DFT results

When V_O near the a-SiO2/a-InGaZnO4 interface (5.9 Å into the amorphous SiO2 from interface 2, total charge 0, reaction: Si-Si + HF → Si-F + H-Si) is calculated with r²SCAN (remark: one path at one site in one model; may include a change elsewhere in the stack; the reactants have a lower arrangement; not checked against measurements), the initial-state energy relative to the isolated neutral site and gas-phase HF is -0.26 eV.
We ran r²SCAN+rVV10 on non-defect Zn-O bond near the interface of a-InGaZn4O7 covered by a-Al2O3 (0.2 Å into the amorphous Al2O3 from interface 1, total charge 0, reaction: among the atoms of Zn-O + HF, a step that breaks Zn-O, O-H, O-Al, Al-O, Al-O, Al-O, Al-O and F-H and forms Ga-O, O-Al, O-Al, O-Al, Al-O, Al-F, Al-O, Al-O, Al-O, Al-F, Al-O and O-H) (remark: one path at one site in one model; an end point may not be fully relaxed; the path dips below its start; not checked against measurements) and found that its initial-state energy relative to the isolated neutral site and gas-phase HF is 0.00 eV.